Computed values

Compound & Symmetry & Functional & Adsorption energy of H by r2SCAN [eV] & Adsorption energy of S by r2SCAN [eV] & Adsorption energy of H less that of S by r2SCAN [eV] \\
\hline
YPdGa$_2$(010) surface & Cmcm, orthorhombic & DFT (r2SCAN) & -0.20 & -2.23 & 2.03 \\